DFT results

compound  symmetry  system  method  free-carrier plasma frequency ω_p [eV]
Sc2IrAu  Fm-3m, cubic  -  r²SCAN, from the optical spectrum  6.02
Nb4FeSi  P4/mcc, tetragonal  wavelength: 633, thickness: 200  r²SCAN, from the optical spectrum  2.00